Computed values

- N(CH₃)₂-precovered (3.9 nm⁻²), Si-terminated TaSi₂(101̄2) with adsorbed SiH₂Cl₂, 1.53 nm² cell: rev-vdW-DF2 (remark: an adsorbed state may be short-lived; it may split as it lands) Cl-Si bond length within the adsorbate 2.06 Å, Si-H bond length within the adsorbate 1.48 Å